When a regular Ge-Ge bond plus H near the nitrided-GeO₂-on-Ge(001) interface (1.1 Å from interface 2 on the Ge side) is calculated with HISS (remark: one site in one model; the passivant doesn't stay bonded at the defect; the defect moves or rebonds away from this site; its depth differs with its charge; the same calculation in HSE06 missed its lab check), the trap energy ET − EV for the +1/-1 transition, referenced to the Ge valence band is 0.67 eV. When the transition state of the gas-phase protolysis Ru(Me-amd)2(CO)2 + H2O2 → Ru(Me-amd)(OOH)(CO)2 + HMe-amd (singlet path; HMe-amd: N,N'-dimethylacetamidine, Me-amd: N,N'-dimethylacetamidinate) is calculated with ωB97X-D3(BJ), the H···N separation in the nascent bond is 1.60 Å and the Mayer bond index for the forming H-N bond is 0.13. We ran DFT (PBEsol) on Li2Sn5 (P4/mbm) (r2SCAN structure) and found that its areal ballistic conductance for transport normal to the (001) plane is 0.698 ×10¹⁵ S/m², its areal ballistic conductance for transport normal to the (100) plane is 0.741 ×10¹⁵ S/m², its areal ballistic conductance for transport normal to the (110) plane is 0.679 ×10¹⁵ S/m², its areal ballistic conductance for transport normal to the (101) plane is 0.724 ×10¹⁵ S/m² and its areal ballistic conductance for transport normal to the (111) plane is 0.749 ×10¹⁵ S/m². We ran r2SCAN+rVV10 on layered hexagonal Al₀.₇₅Sc₀.₂₅N co-doped with 8.33 cat% Zn and 8.33 cat% Hf, held flat (zero pressure, one Al₂₈Sc₁₂Hf₄Zn₄N₄₈ SQS) and found that its effective number of nearest neighbors of Zn is 4.5, its average bond length lav of Zn is 2.109 Å, its effective number of nearest neighbors of N is 4.4 and its average bond length lav of N is 2.019 Å. We ran r2SCAN on r2SCAN+rVV10 geometries on a C atom (bonded to 2 H and 2 C; one of 2 alike) of intact adsorbed 3-hexyne on Cu(111) (clean surface) (θ = 0.67 nm⁻²) and found that its ground-state Bader charge of C is 0.04 e, its C Bader charge (core-hole state, incl. hole charge) is -1.06 e and its extra electrons in the adsorbate's Bader volumes with the core hole relative to the ground state (overestimate of charge transfer) is 0.58. We ran ωB97X-D3(BJ) on the product complex for the gas-phase ligand-exchange reaction Pt(CH₃)₂(CO)₂ + AlH₃ → PtH(CH₃)(CO)₂ + AlH₂(CH₃) (singlet state) and found that its Al-C internuclear distance for the bond formed in going from reactants to products is 1.96 Å and its Al-C MBO (bond formed on reaction) is 1.07. We ran r2SCAN+rVV10 on the reaction GeH3(g) + H* → GeH4(g) (abstraction by a radical) at a surface Ge atom next to Si on H-passivated Si(001)-2×1 (slab area 2.36 nm² per cell) (remark: this method missed its lab check on barriers; a barrierless path may exist) and found that its Ea (from the adsorbed state) is 0.02 eV, its transition-state energy relative to the separated reactants is -0.19 eV, its back-reaction barrier from the surface-bound products is 0.50 eV and its overall barrier height including desorption, max(Ej − Ei) over all states i and later states j is 0.15 eV. We ran PBE0-D3(BJ)/SMD//B3LYP-D4 with no outer waters on [Bi(CH₃N₅)(OH)(H₂O)₅]²⁺ + CH₂N₅⁻ = [Bi(CH₃N₅)₂(OH)₂(H₂O)]⁺ + 3 H₂O (aqueous) (ligand, in any protonation state: 5-aminotetrazolate) (remark: the same calculation in ωB97M-V/SMD missed its lab check; the method's mean absolute error on like measurements is 10.0 log units) and found that its log10 of the complex formation constant at 25 °C is 10.5. When substitutional Se neighboring substitutional S in diamond cubic silicon (Fd3̄m) (charge +1, C3v symmetry, atom: the defect's S, with 3 Si as neighbours) is calculated with DFT (r2SCAN), the Einstein frequency along the stiffest axis (all other atoms fixed) is 288 cm-1, the single-atom vibrational frequency along the axis of intermediate stiffness with all other atoms frozen is 287 cm-1, the lowest principal Einstein frequency of the atom with the rest of the lattice held fixed is 186 cm-1 and the Einstein wavenumber ν̃_E in the stiffest direction with the remaining atoms held fixed (supercell of 64 sites, one k-point) is 296 cm-1. We ran DFT (r2SCAN) on Si substituting for Zr neighboring Si substituting for Zr in monoclinic zirconium dioxide (charge state 0) (remark: such values missed their lab check) and found that its O 1s initial-state CLS (binding-energy scale, perfect-crystal reference) of one atom at a distance of 0.8 Å from the defect centre is 0.54 eV, its O 1s initial-state CLS (binding-energy scale, perfect-crystal reference) of one atom at a distance of 1.9 Å from the defect centre is -0.34 eV, its O 1s initial-state CLS (binding-energy scale, perfect-crystal reference) of one atom at a distance of 2.1 Å from the defect centre is -0.10 eV, its O 1s initial-state CLS (binding-energy scale, perfect-crystal reference) of one atom at a distance of 2.4 Å from the defect centre is -0.10 eV, its O 1s initial-state CLS (binding-energy scale, perfect-crystal reference) of one atom at a distance of 2.5 Å from the defect centre is 0.37 eV and its O 1s initial-state CLS (binding-energy scale, perfect-crystal reference) of one atom at a distance of 2.6 Å from the defect centre is 0.00 eV. When the H interstitial neighboring Ti substituting for Ga in monoclinic gallium(III) oxide (charge +1, spin 1/2, on the Ga site with 6 O at a mean 2.00 Å, about C1 symmetry, nucleus: Ga with 4 O at 1.83 to 1.88 Å, 3.46 Å from the atom with the most spin) is calculated with DD-PBE0 on HSE06 geometries (remark: rough, as it's sensitive to the k-mesh; the isotropic part lacks core polarization), the isotropic hf interaction constant a of ⁶⁹Ga is 16.0 MHz and the axial hyperfine coupling constant b of ⁶⁹Ga (with A∥ = a + 2b) is 0.74 MHz. We ran LAK with a full core hole on r2SCAN geometries on an O atom (of a hydroxyl; neighbours Ga at 1.85 Å (which has 4 O), In at 2.20 Å (6 O); H at 1.003 Å; 1.0 Å from the defect) at interstitial H (charge +1; as a hydroxyl; nearest metals Ga at 2.4 Å, Ga at 2.5 Å, In at 2.6 Å, Ga at 2.9 Å and In at 3.3 Å) in amorphous ternary oxide containing indium and gallium in a mole ratio of 1 to 2 (spectral broadening 1 eV, measured ZnO peak used as the energy calibration standard) (remark: not checked against measurements; a learned potential made the glass; includes a lasting rearrangement of the glass) and found that its oxygen K-edge photoabsorption cross section at peak 1 of 3 is 0.79 Mb, its maximum cross-section σ_max of O K-edge absorption peak 2 of 3 is 1.13 Mb and its maximum cross-section of the 3rd of 3 peaks in the O K-edge absorption spectrum is 0.68 Mb. When an O atom (bonded to 3 In and 1 Zn; 3.83 Å from the defect) at interstitial H (charge +1; as a hydroxyl; nearest metals Zn at 2.3 Å, Zn at 2.4 Å, In at 2.6 Å, In at 2.8 Å and In at 2.9 Å) in amorphous ternary oxide containing indium and zinc in a mole ratio of 1 to 3 is calculated with DFT (r2SCAN) (remark: not checked against measurements; a learned potential made the glass; without the cell's charged background, about 0.2 eV higher per unit of positive charge; with the core hole its sign may differ), the O 1s XPS binding energy shift (initial-state approximation) referenced to the mean of all O sites in the defect-free film is 0.19 eV and the initial-state O 1s core-level shift (CLS) from the same atom's binding energy in the pristine structure is 0.11 eV. We ran RPBE//r2SCAN+rVV10 on the reaction O-H* + Y(MeCp)3 → O-Y(MeCp)2* + MeCpH (first ligand exchange) on α-Al₂O₃(0001) hydroxylated to 15.3 bridging OH/nm² (slab area 1.37 nm² per cell) (remark: r2SCAN+rVV10 missed its lab check on barriers) and found that its Ea (from the adsorbed state) is 1.01 eV, its transition-state energy relative to the separated reactants is 2.54 eV, its back-reaction barrier from the surface-bound products is 1.31 eV and its overall barrier height including desorption, max(Ej − Ei) over all states i and later states j is 2.54 eV. We ran TASK on a Ga dangling bond with N_3 back-bonding and an added Cl, near the SiO₂-on-GaN(11̄00) interface (in the GaN, 0.6 Å away from interface 1) (remark: one site in one model; shallow levels aren't counted; a lower structure may be missing) and found that its charge state with the lowest formation energy at every Fermi level in the GaN gap is 0.00 e. We ran B2GP-PLYP-D3(BJ)//ωB97X-D3(BJ) on gaseous SeMe(tBu) (name: (tert-butyl)(methyl)selenium) (remark: not checked against measurements) and found that its adiabatic ionisation energy is 7.91 eV. We ran r2SCAN ΔSCF on r2SCAN+rVV10 geometries on a C atom (bonded to 3 H and C; 1.9 Å above the adsorbate-free surface's top heavy atom) of intact adsorbed Si(OEt)4 on bare β-Si₃N₄ (0001) surface (θ = 0.67 nm⁻²) (remark: its lab check passed, but had no case like this; the surface is metastable, as it has a lower form; partly dissociated, with a bond stretched by over 18%) and found that its C 1s core ionization energy (relative to the vacuum level of the surface with no adsorbate, calibrated using one experimental peak) is 291.01 eV. When an ordered monolayer of the thiol C12H23F3S (R-SH → RS* + ½ H2, R = 12,12,12-trifluorododecyl) on unmodified nickel (111) (3.21 molecules/nm², 1 per cell) is calculated with r2SCAN+rVV10 on rev-vdW-DF2 geometries (remark: this kind of calculation missed its lab check; such changes were mostly too negative), the work function shift ΔΦ on coating is -0.94 eV. When defect complex V_O + 2 F near the heterointerface of an amorphous Al₂O₃ film on amorphous SiO₂ (within non-crystalline SiO₂, 1.7 Å from interface no. 1) is calculated with HISS (remark: one site in one model; includes a wider rearrangement of the stack; not checked against measurements), the total binding energy with respect to 2 isolated F atoms (positive = stable), with the charge state held at +1 is 9.36 eV, the total binding energy with respect to 2 isolated F atoms (positive = stable), with the charge state held at 0 is 11.01 eV, the passivation energy gain relative to 2 free F atoms (positive = bound), for a midgap Fermi level in a-Al₂O₃ is 10.77 eV and the Eb relative to 2 free F atoms (positive if bound), EF at the CBM of a-Al₂O₃ is 11.01 eV. We ran r2SCAN on HSE06 geometries on Ti substituting for Hf neighboring Al substituting for Si in hafnon (hafnium orthosilicate) (charge 0, spin 1/2, about Cs symmetry, nucleus: O with 1 Si at 1.63 Å, 1 Hf at 2.10 Å and 1 Ti at 2.26 Å, 2.7 Å from the atom with the most spin, mean of 2 alike) and found that its eQV_zz/h at the ¹⁷O nucleus is 2.60 MHz and its atomic spin population (Voronoi partitioning) is 0.035 electrons. We ran PBEsol on r2SCAN+rVV10 geometries on NaCl-type SrO with 4 Ba substituted for Sr per 16 formula units (SQS, no configurational averaging, zero stress, space group: P1, pseudocubic axes: a ≤ b ≤ c) (remark: not checked against measurements) and found that its average Born effective charge of Ba along the a axis is 2.71 e, its mean Born effective charge Z*bb of Ba is 2.72 e, its mean Born effective charge Z*cc of Ba is 2.82 e, its average Born effective charge of Sr along the a axis is 2.47 e, its mean Born effective charge Z*bb of Sr is 2.47 e and its mean Born effective charge Z*cc of Sr is 2.45 e. We ran HSE06 ΔSCF on r2SCAN+rVV10 geometries on a C atom (in C2H6GaO; bonded to 3 H and C) of the adsorbed product of the step O-GaEt2* + H2O → O-GaEt(OH)* + C2H6 (earlier: GaEt3 binds at O-H and loses Et as C2H6) on amorphous InGaZnO₄ surface with OH at an areal density of 6.9 nm⁻² (θ = 0.86 nm⁻²) (remark: not checked against measurements; one small patch, and a learned potential made the glass; the surface is metastable, as it has a lower form; the product may have lower forms) and found that its C 1s binding energy shift relative to C bonded to 3 H and C in gas-phase GaEt3 is -0.74 eV. When a free-standing (001) film of 6 cation layers cut from monoclinic (P21/c) HfO2 (2×1 cell, bare, doped with 1 Nb for Hf and 1 N for O per 53 Å² cell, dopants in the middle layers) is calculated with r2SCAN+rVV10 (remark: not checked against measurements), the mean doping-induced bond-vector change in cation layer 1 from the surface, averaged over both faces is 0.01 Å, the mean doping-induced bond-vector change in cation layer 2 from the surface, averaged over both faces is 0.02 Å and the mean doping-induced bond-vector change in cation layer 3 from the surface, averaged over both faces is 0.06 Å. We ran DFT (r2SCAN) on Ga on As's site next to S on As's site in zinc-blende GaAs (F-43m) (in its lowest form at each charge) (remark: the spin is unsure) and found that its relaxation volume in charge state +1 with the Fermi level at the valence band maximum is 2.2 Å^3, its relaxation volume (charge state +1, electron reservoir at the CBM) is 19.9 Å^3, its lowest (most negative or least positive) strain derivative of the formation energy among defect orientations, (001) biaxial tension, charge state +1, Fermi level at the valence band maximum is -25 meV/%, its largest (most positive) strain derivative of the formation energy among defect orientations, (001) biaxial tension, charge state +1, Fermi level at the valence band maximum is -4 meV/%, its lowest slope of formation energy vs. tensile strain among defect orientations, uniaxial stress along [110], charge +1, Fermi level at the valence band maximum is -38 meV/% and its max ∂E_form/∂ε for [110] uniaxial stress, tension positive, maximum taken over orientations, charge state q = +1, εF = VBM is 12 meV/%.